DFT results

crystal  symmetry  system  theory  remark  result
ZrP$_2$S$_6$  No. 84  O at the S position (OS), 8k position, fractional coordinates 0.21, 0.31, 0.18  r2SCAN with HSE06 band edges  -  unpaired electrons (charge +1) 1; unpaired electrons (charge 0) 0.00
indium gallium nitride (InGa$_3$N$_4$)  No. 156  In vacancy (VIn)  r2SCAN with HSE06 band edges  further charges may be stable  unpaired electrons (charge +2) 1; unpaired electrons (charge +1) 0.00; unpaired electrons (charge 0) 1
calcium copper sulfide (CaCu$_2$S$_2$)  No. 164  interstitial H (H$_\text{i}$)  r2SCAN with HSE06 band edges  -  unpaired electrons (charge +1) 0.00; unpaired electrons (charge 0) 1; unpaired electrons (charge -1) 0.00
beryllium phosphide (BeP$_2$)  No. 15  C at the P position (CP), at (0.17, 0.06, 0.92), Wyckoff 8f  r2SCAN with HSE06 band edges  -  unpaired electrons (charge 0) 1; unpaired electrons (charge -1) 0.00
Ba$_4$Sb$_6$O$_{19}$  No. 197  C at the O position (CO), at (0.02, 0.29, 0.66), Wyckoff 24f  r2SCAN with HSE06 band edges  -  unpaired electrons (charge +4) 0.00; unpaired electrons (charge +2) 0.00; unpaired electrons (charge +1) 1; unpaired electrons (charge 0) 0.00; unpaired electrons (charge -1) 1
AgMgVO4  Pnma  V on Mg's site  r2SCAN with HSE06 band edges  further charges may be stable  unpaired electrons (charge +3) 0.00; unpaired electrons (charge +2) 1; unpaired electrons (charge +1) 2; unpaired electrons (charge 0) 3; unpaired electrons (charge -1) 4
wurtzite-derived MgGeN$_2$  -  Mg vacancy (VMg)  r2SCAN with HSE06 band edges  -  unpaired electrons (charge -1) 1; unpaired electrons (charge -2) 0.00
silver cadmium aluminum telluride (AgCdAlTe$_3$)  No. 8  In at the Cd position (InCd)  r2SCAN+rVV10 with HSE06 band edges  -  unpaired electrons (charge +1) 0.00; unpaired electrons (charge 0) 1; unpaired electrons (charge -1) 0.00
hafnium zirconium oxide (Hf$_3$ZrO$_8$)  No. 1  O vacancy (VO), site 1a: 0.34 0.64 0.6  r2SCAN with HSE06 band edges  further charges may be stable  unpaired electrons (charge +2) 0.00; unpaired electrons (charge +1) 1; unpaired electrons (charge 0) 0.00
C$_4$H$_8$Li$_2$O$_8$  No. 2  C vacancy (VC), site multiplicity 2, Wyckoff letter i, coordinates 0.38, 0.84, 0.17  r2SCAN+rVV10 with HSE06 band edges  further charges may be stable  unpaired electrons (charge +2) 0.00; unpaired electrons (charge 0) 0.00; unpaired electrons (charge -1) 1; unpaired electrons (charge -2) 0.00
cubic BaF$_2$  No. 225  Ba vacancy (VBa)  r2SCAN with HSE06 band edges  further charges may be stable  unpaired electrons (charge -1) 1; unpaired electrons (charge -2) 0.00
Sc$_2$O$_2$S  No. 194  antisite S on the O sublattice (SO)  r2SCAN with HSE06 band edges  -  unpaired electrons (charge +1) 1; unpaired electrons (charge 0) 0.00